Computed values

According to PET-OMAD-S (machine-learned potential), the (100) surface plane of In2Al3P2As3 [C2] (t_film = 4.5 Å) has a surface energy σ of 1.1 J/m². According to MACE-MPA-0 (machine-learned potential), the (11-20) surface plane of RhCo3Pt [R3m] (t_film = 5.2 Å) has a surface energy σ of 2.2 J/m². At the PET-OMAD-S (machine-learned potential) level, the (101) surface of LaZnPO [P4/nmm] (10.9 Å film) shows a surface energy σ of 0.7 J/m². At the HSE level, the (11-20) surface plane of SrLaZn2Si2 [P-3m1] (t_film = 4.2 Å) (remark: doubtful: it includes the strain energy of another functional's geometry) shows a surface energy σ of 1.1 J/m². At the DFT-LDA level, the (010) surface of IrSiTe [P21/c] (6.3 Å film) (remark: doubtful: it includes the strain energy of another functional's geometry) shows a surface energy σ of 1.6 J/m². At the GGA-PBEsol level, the (10-10) surface plane of TiNb2C [P63/mmc] (t_film = 8.0 Å) shows a surface energy σ of 2.7 J/m². At the r²SCAN level, the (10-11) surface of V4Cr2Mn3 [P-3m1] (12.6 Å film) shows a surface energy σ of 3.5 J/m². According to HSE12s, the (110) surface plane of TaNb3Ru4 [P4/mmm] (t_film = 8.6 Å) (remark: doubtful: it includes the strain energy of another functional's geometry) has a surface energy σ of 2.6 J/m². According to EAM (force field), the (100) surface plane of Mo6Ag [Fmmm] (t_film = 7.8 Å) has a surface energy σ of 2.2 J/m². According to PBEsol+D3(BJ)+SOC, the (100) surface plane of AuSnAs [C2] (t_film = 16.7 Å) (remark: doubtful: it includes the strain energy of another functional's geometry) has a surface energy σ of 0.7 J/m². At the r²SCAN level, the (0001) surface plane of Mo2Cr [P-3m1] (t_film = 10.6 Å) shows a surface energy σ of 3.0 J/m². According to GGA-PBEsol, the (11-20) surface of RbCoBiCl6 [P312] (6.7 Å film) has a surface energy σ of 0.1 J/m². At the MACE-MPA-0 (machine-learned potential) level, the (110) surface plane of Ba3Pd2Ge4 [C2/m] (t_film = 7.9 Å) shows a surface energy σ of 0.6 J/m². At the PET-MAD-S 1.6 (machine-learned potential) level, the (100) surface plane of NbSn2 [I4/mmm] (t_film = 5.4 Å) shows a surface energy σ of 1.2 J/m². According to r²SCAN, the (001) surface plane of NaRuPb2O6 [P21/c] (t_film = 8.1 Å) (remark: doubtful: the cells may differ in a second way, such as a distortion that only some of them made, so their differences needn't come from the stated change) has a surface energy σ of 0.6 J/m². At the SOGGA level, the (100) surface of Pt2CuAl [I4/mmm] (6.0 Å film) shows a surface energy σ of 2.3 J/m². At the optPBE-vdW level, the (0001) surface plane of TaSn2 [P6222] (t_film = 9.8 Å) (remark: doubtful: it includes the strain energy of another functional's geometry) shows a surface energy σ of 1.2 J/m². At the HSE level, the (11-20) surface plane of CaNbB4 [P6/mmm] (t_film = 4.6 Å) (remark: doubtful: it includes the strain energy of another functional's geometry) shows a surface energy σ of 2.6 J/m². At the DFT-LDA level, the (100) surface plane of RuCoNi [C2/m] (t_film = 20.9 Å) (remark: doubtful: it includes the strain energy of another functional's geometry) shows a surface energy σ of 3.1 J/m². At the MS-B86bl level, the (010) surface plane of Cu2SnTe3 [Imm2] (t_film = 19.3 Å) (remark: doubtful: it includes the strain energy of another functional's geometry) shows a surface energy σ of 0.2 J/m². According to MACE-MPA-0 (machine-learned potential), the (101) surface plane of Mg4YPt5 [P4/mmm] (t_film = 9.8 Å) has a surface energy σ of 1.5 J/m². According to HSE, the (010) surface plane of β-NaFeO2-type cadmium germanium nitride (t_film = 10.3 Å) has a surface energy σ of 1.6 J/m². At the GGA-PBEsol level, the (010) surface plane of Cu2SiSe3 [Cc] (t_film = 11.6 Å) shows a surface energy σ of 0.4 J/m². At the BEEF-vdW level, the (010) surface of CaLa2Ni4Ga2 [C2/m] (6.2 Å film) (remark: doubtful: it includes the strain energy of another functional's geometry) shows a surface energy σ of 1.1 J/m². According to r2SCAN+SOC, the (11-20) surface plane of CsLaTe2 [R3m] (t_film = 9.3 Å) (remark: doubtful: it includes the strain energy of another functional's geometry) has a surface energy σ of 0.4 J/m². According to PET-OMat-S (machine-learned potential), the (100) surface of PdAu2Al6 [Immm] (6.3 Å film) has a surface energy σ of 1.1 J/m². At the r2SCAN+rVV10 level, the (001) surface plane of Li2Cu2TiS4 [I-42m] (t_film = 22.5 Å) shows a surface energy σ of 0.6 J/m². According to GGA-PBEsol, the (11-20) surface of KMg2Cd2As3 [R-3m] (4.4 Å film) has a surface energy σ of 0.5 J/m². At the r²SCAN level, the (010) surface of NbRhNi [Amm2] (5.4 Å film) (remark: doubtful: the cell's symmetry or starting geometry may have kept it from a lower structure) shows a surface energy σ of 2.7 J/m². At the PET-OMat-S (machine-learned potential) level, the (110) surface plane of WIr5Al4 [P4/mmm] (t_film = 6.2 Å) shows a surface energy σ of 2.2 J/m². At the HSE level, the (10-10) surface plane of Zr3Ti3Ge2Si [P-62m] (t_film = 12.1 Å) (remark: doubtful: it includes the strain energy of another functional's geometry) shows a surface energy σ of 2.3 J/m². At the GGA-PBEsol level, the (110) surface plane of L10 FeNi [P4/mmm] (t_film = 7.0 Å) shows a surface energy σ of 2.8 J/m².